DFT results

formula  space group  case  method  remark  result
C  Fd-3m  Al migration by the interstitial mechanism, path: the lowest for long-range travel, charge +3  HSE06  the same calculation in r2SCAN missed its lab check  migration volume (positive if pressure raises the barrier) 1.5 Å³; slope of the migration barrier with tensile biaxial strain in the (001) plane -76 meV/%; slope of the migration barrier with tensile strain under uniaxial stress along [110] (minimum over orientations) -158 meV/%; slope of the migration barrier with tensile strain under uniaxial stress along [110] (maximum over orientations) 83 meV/%
4H-SiC  P63mc  Ti on Si's site next to a vacancy of C, on the hexagonal site of C and the quasi-cubic site of Si, net spin 0 μB at charge +2 and 1 μB at charge +1  HISS  such values missed their lab check  emission width at 0 K (electron capture at charge +2) 0.37 eV; emission width at 0 K (hole capture at charge +1) 0.38 eV
polar orthorhombic (Pca21) HfO₂ with Ta on 12.5% of the cation sites and N on 6.25% of the anion sites  -  unstressed, a single quasi-random Hf₂₈Ta₄O₆₀N₄ supercell, uniform P reversal in which polar and spacer layers trade places  PBEsol  the same calculation in r2SCAN+rVV10 missed its lab check; real films switch at far lower fields  intrinsic coercive field from the path's steepest slope (forward) 15.1 MV/cm; intrinsic coercive field from the path's steepest slope (backward) 10.9 MV/cm
N on O's site in amorphous In-Zn oxide (In:Zn = 1:1)  -  at an O site originally bonded to Zn at 1.96 Å, In at 2.09 Å, In at 2.14 Å, Zn at 2.22 Å  HISS  a learned potential made the glass; not checked against measurements, and a related check on crystals missed; one site in one model; includes a lasting rearrangement of the glass  transition level below conduction band (+1/-1) 0.70 eV; transition level above valence band (+1/-1) 2.26 eV
dissociative electron capture by gaseous TeI₄ to give TeI₃⁻ and atomic iodine  -  -  ωB97M-V//ωB97X-D3(BJ)  not checked against measurements  thermochemical threshold energy at 0 K -2.87 eV
Si(100)-(2×1), with one H on each dimer atom  -  etch step F2(g) → F (on a further Si and a further Si) + F (on its neighbour Si), with the surface's Si-Si parted (the first reaction of F2 near the Ge-Si dimer bond of (*Si)2(*SiH)GeH; Ge in place of the reacting Si atom), 1.18 nm² cell  r2SCAN+rVV10  not checked against measurements  reaction energy (from the separated reactants to the product) -5.96 eV
single W adatom on W(110) at −3% biaxial strain  -  -  transition-state theory on r2SCAN+rVV10  not checked against measurements  rate per path of hopping in the easiest direction (25 °C) 0.00018 s⁻¹; rate per path of hopping in the easiest direction (100 °C) 0.29 s⁻¹; rate per path of hopping in the easiest direction (250 °C) 1300 s⁻¹; rate per path of hopping in the easiest direction (400 °C) 140000 s⁻¹
Si nitride Si-N bond cleavage by F⁻ (Si(NH₂)₃-N(SiH₃)₂ cluster, water as solvent)  -  associative pathway, 3 additional explicit waters, etchant concentration 1 mol/L  ωB97M-V/SMD//B3LYP-D4  this method missed its lab check; ωB97M-V's Si-N barriers are far below those from measured etch rates  gas-phase electronic part of the Gibbs energy barrier at 25 °C -55.1 kJ/mol; continuum solvation part of the Gibbs energy barrier at 25 °C 69.8 kJ/mol; zero-point part of the Gibbs energy barrier at 25 °C 11.5 kJ/mol; thermal enthalpy part of the Gibbs energy barrier at 25 °C -4.0 kJ/mol; entropic (-TΔS) part of the Gibbs energy barrier at 25 °C 63.7 kJ/mol
baddeleyite-type HfO₂  -  W–H complex (W(Hf)–Hᵢ), ground-state structure at each charge state q  HSE06  the supercell may bias an open shell's anisotropy; not checked against measurements  change in formation energy at a hydrostatic volume change of -1.5% (charge -1, Fermi level at the valence band top) 65 meV; change in formation energy at a hydrostatic volume change of +1.5% (charge -1, Fermi level at the valence band top) -35 meV; change in formation energy at -2% biaxial strain in the (001) plane (charge -1, Fermi level at the valence band top) 236 meV; change in formation energy at +2% biaxial strain in the (001) plane (charge -1, Fermi level at the valence band top) -176 meV; change in formation energy at -1% strain under uniaxial stress along [100] (charge -1, Fermi level at the valence band top) 76 meV; change in formation energy at +1% strain under uniaxial stress along [100] (charge -1, Fermi level at the valence band top) -82 meV
gas-phase reaction GeCl3(SMe) → GeCl3 + SMe  -  -  a collision-limit estimate on CCSD(T)//PBE0-D3(BJ)  not checked against measurements  log10 of an upper bound on the high-pressure rate constant in s⁻¹ (200 °C) -14.7; log10 of an upper bound on the high-pressure rate constant in s⁻¹ (300 °C) -8.9; log10 of an upper bound on the high-pressure rate constant in s⁻¹ (400 °C) -4.8
amorphous InGaZnO4  -  Zn atom (bonded to 4 O; to 5 O without the defect; 2.86 Å from the defect) at interstitial H (charge -1; as H on metal; nearest metals Ga at 1.6 Å, Zn at 1.8 Å, Zn at 2.9 Å, Ga at 3.1 Å and Zn at 3.5 Å)  r2SCAN  not checked against measurements; a learned potential made the glass; usually not the lowest form at this charge; includes a lasting rearrangement of the glass; without the cell's charged background, about 0.2 eV higher per unit of positive charge; with the core hole its sign may differ  initial-state Zn 1s binding-energy shift (relative to its element's mean in the defect-free film) -0.23 eV; initial-state Zn 1s binding-energy shift (relative to the same atom without the defect) 0.21 eV
Cu  Fm3̄m  dissolved W  RPBE on r2SCAN geometries  the same calculation in r2SCAN missed its lab check on differences between solutes  equilibrium activation energy of diffusion by vacancies, from its most stable site 2.05 eV